single Cu adatom at an Ni-substituted B-type step of Cu(111), with every second edge atom replaced by Ni | GGA-PBEsol (remark: the same calculation in r2SCAN+rVV10 missed its lab check on metal adatoms; the added element's arrangement is assumed) | adsorption energy at the step's foot, from the free atom (negative if bound): -3.853 eV
single Rh adatom at an Sn-substituted B-type step of Rh(111), with every second edge atom replaced by Sn | GGA-PBEsol (remark: the same calculation in r2SCAN+rVV10 missed its lab check on metal adatoms; the adatom is metastable, as it's lower once it enters or rearranges the surface; the added element's arrangement is assumed) | adsorption energy at the step's foot, from the free atom (negative if bound): -5.881 eV
Mo monomer at a step with a close-packed edge row on Mo(110) | GGA-PBEsol (remark: the same calculation in r2SCAN+rVV10 missed its lab check on metal adatoms) | adsorption energy at the step's foot, from the free atom (negative if bound): -6.529 eV
Ru monomer at a triangular-microfacet B step of Ru(0001) with every third edge atom replaced by In | r2SCAN+rVV10 (remark: this method missed its lab check on metal adatoms; the adatom is metastable, as it's lower once it enters or rearranges the surface; the program warned about an electronic state; functionals disagree on its spin; the slab's magnetism may be an artefact; the added element's arrangement is assumed) | adsorption energy at the step's foot, from the free atom (negative if bound): -5.801 eV
single Ir adatom at an W-substituted A-type step of Ir(111), with every second edge atom replaced by W | RPBE (remark: the same calculation in r2SCAN+rVV10 missed its lab check on metal adatoms; the added element's arrangement is assumed) | adsorption energy at the step's foot, from the free atom (negative if bound): -6.555 eV